First-principles data

[ωB97M-V/SMD//B3LYP-D4] third activated complex of the reaction in which an aqueous HF2⁻ ion breaks the aluminum–nitrogen bond of the AlN model compound AlF2(H2O)-NHAl(OH)2(H2O), 3 further explicit waters, etchant at 1 mol/L, a path on which the metal first binds the new group; at this point: Al-N breaks: Al(central)–N(leaving) Wiberg index = 0.10, central Al atomic charge (IAO) = 1.55 e, intrinsic atomic orbital (IAO) charge of the departing nitrogen = -1.06 e